Calculations on initially bare monoclinic HfO2(-111), after adsorbing 3.1 HF per nm² (1.31 nm² cell) with r2SCAN+rVV10 (remark: a rebuilt layer, which a real surface needn't reach) yield a shift of the vacuum level from the unmodified surface, relative to the potential deep in the slab of 0.37 eV. Calculations on initially bare Si(111), with adatoms and rest atoms (2×2), after adsorbing 2.6 H per nm² (1.53 nm² cell) with r2SCAN+rVV10 (remark: a rebuilt layer, which a real surface needn't reach; this method missed its lab check on level shifts) yield a shift of the vacuum level from the unmodified surface, relative to the potential deep in the slab of -0.23 eV.